r2SCAN run on tetragonal K2LiO4Ta (I-4) finished: E_coh with spin-orbit coupling = 5.27 eV/atom
r²SCAN+rVV10 run on triclinic MnS6Ta2 (P-1) finished: E_coh with spin-orbit coupling = 5.22 eV/atom
r2SCAN run on monoclinic Hf2Mg3N6Ti (C2/m) finished: E_coh with spin-orbit coupling = 5.83 eV/atom
r2SCAN run on rhombohedral Al3PtZr2 (R-3m) finished: E_coh with spin-orbit coupling = 5.40 eV/atom
r²SCAN+rVV10 run on monoclinic Cl6CuOs (C2/m) finished: E_coh with spin-orbit coupling = 3.23 eV/atom
r2SCAN run on La2ZnPtO6 (P21/c) finished: E_coh with spin-orbit coupling = 5.61 eV/atom
r2SCAN run on monoclinic Ca2IrO6Zn (C2/m) finished: E_coh with spin-orbit coupling = 4.91 eV/atom
r2SCAN run on monoclinic Li3O4Os (P2/c) finished: E_coh with spin-orbit coupling = 4.78 eV/atom
r2SCAN run on triclinic Ir2Li6O7 (P-1) finished: E_coh with spin-orbit coupling = 4.42 eV/atom
r2SCAN run on Dion–Jacobson layered perovskite Ca2O10RbTa3 finished: E_coh with spin-orbit coupling = 6.63 eV/atom
r2SCAN run on monoclinic Hf2O7Sc2 (C2/m) finished: E_coh with spin-orbit coupling = 7.29 eV/atom
r2SCAN run on trigonal LaNaO6Os (P312) finished: E_coh with spin-orbit coupling = 5.22 eV/atom
r2SCAN run on Mg3HfZr2N6 (C2/m) finished: E_coh with spin-orbit coupling = 5.88 eV/atom
r2SCAN run on orthorhombic Ca3O8Ta2 (Cmce) finished: E_coh with spin-orbit coupling = 6.62 eV/atom
r2SCAN run on trigonal K2O8P2Pt (P-3) finished: E_coh with spin-orbit coupling = 4.81 eV/atom
r2SCAN run on monoclinic K2Pt(H2O2)(CN)4 (C2/c) finished: E_coh with spin-orbit coupling = 4.80 eV/atom